DD-r2SCANH with spin-orbit coupling gives CsAsO$_{3}$ (space group P2$_{1}$/c, no. 14) a difference between the lowest direct and fundamental band gaps (E$_{dir}$ − E$_{g}$) in DD-r2SCANH of 0.11 eV. DD-r2SCANH with spin-orbit coupling gives SrNb$_{3}$Br$_{9}$ (space group P$\bar{1}$, no. 2) a difference between the lowest direct and fundamental band gaps (E$_{dir}$ − E$_{g}$) in DD-r2SCANH of 0.03 eV. DD-r2SCANH with spin-orbit coupling predicts that CdGaON (space group Pca21) has a difference between the lowest direct and fundamental band gaps (E$_{dir}$ − E$_{g}$) in DD-r2SCANH of 0.00 eV. DD-r2SCANH with spin-orbit coupling predicts that Tl4TiO4 (space group P42/n) has a difference between the lowest direct and fundamental band gaps (E$_{dir}$ − E$_{g}$) in DD-r2SCANH of 0.00 eV. DD-r2SCANH with spin-orbit coupling gives YSbCl$_{3}$ (space group P$\bar{3}$, no. 147) a difference between the lowest direct and fundamental band gaps (E$_{dir}$ − E$_{g}$) in DD-r2SCANH of 0.00 eV. DD-r2SCANH with spin-orbit coupling predicts that LaCuI4 (space group P4/nbm) has a difference between the lowest direct and fundamental band gaps (E$_{dir}$ − E$_{g}$) in DD-r2SCANH of 0.00 eV. DD-r2SCANH with spin-orbit coupling predicts that MgSnN$_{2}$ (space group P$\bar{4}$m2, no. 115) has a difference between the lowest direct and fundamental band gaps (E$_{dir}$ − E$_{g}$) in DD-r2SCANH of 0.00 eV. DD-r2SCANH with spin-orbit coupling gives Cs5As3O10 (space group P41212) a difference between the lowest direct and fundamental band gaps (E$_{dir}$ − E$_{g}$) in DD-r2SCANH of 0.00 eV. DD-r2SCANH with spin-orbit coupling gives CuAl$_{3}$PN$_{5}$ (space group C222$_{1}$, no. 20) a difference between the lowest direct and fundamental band gaps (E$_{dir}$ − E$_{g}$) in DD-r2SCANH of 0.43 eV. DD-r2SCANH with spin-orbit coupling predicts that Ga2AlS4 (space group R-3m) has a difference between the lowest direct and fundamental band gaps (E$_{dir}$ − E$_{g}$) in DD-r2SCANH of 0.21 eV. DD-r2SCANH with spin-orbit coupling gives ZnBe4Se5 (space group Cmc21) a difference between the lowest direct and fundamental band gaps (E$_{dir}$ − E$_{g}$) in DD-r2SCANH of 0.40 eV. DD-r2SCANH with spin-orbit coupling predicts that CuP$_{2}$ (space group P2$_{1}$/c, no. 14) has a difference between the lowest direct and fundamental band gaps (E$_{dir}$ − E$_{g}$) in DD-r2SCANH of 0.03 eV. DD-r2SCANH with spin-orbit coupling predicts that AgInSnSe$_{2}$S$_{2}$ (space group Imma, no. 74) has a difference between the lowest direct and fundamental band gaps (E$_{dir}$ − E$_{g}$) in DD-r2SCANH of 0.02 eV. DD-r2SCANH with spin-orbit coupling gives Cs$_{2}$CuGaP$_{2}$ (space group P4$_{2}$/m, no. 84) a difference between the lowest direct and fundamental band gaps (E$_{dir}$ − E$_{g}$) in DD-r2SCANH of 0.00 eV. DD-r2SCANH gives LiAlC (space group R$\bar{3}$m, no. 166) a difference between the lowest direct and fundamental band gaps (E$_{dir}$ − E$_{g}$) in DD-r2SCANH of 0.90 eV. DD-r2SCANH with spin-orbit coupling gives Sr3PbSe4 (space group Cmcm) a difference between the lowest direct and fundamental band gaps (E$_{dir}$ − E$_{g}$) in DD-r2SCANH of 0.00 eV. DD-r2SCANH with spin-orbit coupling gives beta-ZnB4O7 a difference between the lowest direct and fundamental band gaps (E$_{dir}$ − E$_{g}$) in DD-r2SCANH of 0.20 eV. DD-r2SCANH with spin-orbit coupling gives InS (space group Pbca, no. 61) a difference between the lowest direct and fundamental band gaps (E$_{dir}$ − E$_{g}$) in DD-r2SCANH of 0.00 eV. DD-r2SCANH with spin-orbit coupling predicts that Ca$_{5}$TeS$_{4}$ (space group R$\bar{3}$m, no. 166) has a difference between the lowest direct and fundamental band gaps (E$_{dir}$ − E$_{g}$) in DD-r2SCANH of 1.18 eV. DD-r2SCANH with spin-orbit coupling gives CuAu-ordered InAlAs$_{2}$ (space group P$\bar{4}$m2, no. 115) a difference between the lowest direct and fundamental band gaps (E$_{dir}$ − E$_{g}$) in DD-r2SCANH of 0.00 eV. DD-r2SCANH with spin-orbit coupling gives Mg$_{4}$Se$_{3}$S (space group P$\bar{4}$3m, no. 215) a difference between the lowest direct and fundamental band gaps (E$_{dir}$ − E$_{g}$) in DD-r2SCANH of 0.00 eV. DD-r2SCANH with spin-orbit coupling predicts that ZnAl2SiP4 (space group I-42m) has a difference between the lowest direct and fundamental band gaps (E$_{dir}$ − E$_{g}$) in DD-r2SCANH of 0.00 eV. DD-r2SCANH predicts that Be$_{2}$SiC$_{2}$ (space group P4$_{2}$/nmc, no. 137) has a difference between the lowest direct and fundamental band gaps (E$_{dir}$ − E$_{g}$) in DD-r2SCANH of 0.21 eV. DD-r2SCANH with spin-orbit coupling gives LiYMgBN$_{3}$ (space group P3m1, no. 156) a difference between the lowest direct and fundamental band gaps (E$_{dir}$ − E$_{g}$) in DD-r2SCANH of 0.66 eV. DD-r2SCANH with spin-orbit coupling predicts that Y$_{2}$CdF$_{8}$ (space group P2$_{1}$/c, no. 14) has a difference between the lowest direct and fundamental band gaps (E$_{dir}$ − E$_{g}$) in DD-r2SCANH of 0.00 eV. DD-r2SCANH with spin-orbit coupling gives Sr$_{5}$MgAl$_{2}$(BO$_{3}$)$_{6}$ (space group R$\bar{3}$, no. 148) a difference between the lowest direct and fundamental band gaps (E$_{dir}$ − E$_{g}$) in DD-r2SCANH of 0.00 eV. DD-r2SCANH with spin-orbit coupling gives BeAu2O4 (space group P4/nmm) a difference between the lowest direct and fundamental band gaps (E$_{dir}$ − E$_{g}$) in DD-r2SCANH of 0.14 eV. DD-r2SCANH with spin-orbit coupling gives CuGaSi$_{2}$P$_{4}$ (space group I$\bar{4}$2m, no. 121) a difference between the lowest direct and fundamental band gaps (E$_{dir}$ − E$_{g}$) in DD-r2SCANH of 0.10 eV. DD-r2SCANH with spin-orbit coupling gives Ga5Al3GeO14 (space group R3) a difference between the lowest direct and fundamental band gaps (E$_{dir}$ − E$_{g}$) in DD-r2SCANH of 0.08 eV. DD-r2SCANH with spin-orbit coupling gives Cs$_{2}$BaCaH$_{6}$ (space group Fm$\bar{3}$m, no. 225) a difference between the lowest direct and fundamental band gaps (E$_{dir}$ − E$_{g}$) in DD-r2SCANH of 0.00 eV. DD-r2SCANH predicts that CsSmS$_{2}$ (space group P6$_{3}$/mmc, no. 194) (remark: 4f levels left out) has a difference between the lowest direct and fundamental band gaps (E$_{dir}$ − E$_{g}$) in DD-r2SCANH of 0.52 eV. DD-r2SCANH with spin-orbit coupling gives CdZnPBr (space group I2$_{1}$2$_{1}$2$_{1}$, no. 24) a difference between the lowest direct and fundamental band gaps (E$_{dir}$ − E$_{g}$) in DD-r2SCANH of 0.00 eV.